{"formula": "Mn₂P", "sg": "I4/mcm", "xc": "GGA-PBEsol", "remark": "without LO-TO splitting", "highest zone-center phonon [cm-1]": 512}
{"formula": "PbSn₅Te₆", "sg": "P3̄1m", "xc": "HSE03", "volume [Å³/atom]": 33.2}
{"formula": "V₃Nb₃Hf₂S₁₂", "sg": "P1", "xc": "r²SCAN-L", "remark": "doubtful: it includes the strain energy of another functional's geometry", "energy of mixing from HfNb3S6 and HfV3S6 in the R-3 structure [meV/atom]": 6.630}
{"formula": "Pb₂BO₃Br", "sg": "P321", "xc": "optB88-vdW", "hole mass (harmonic mean over directions) [m_e]": 1.041}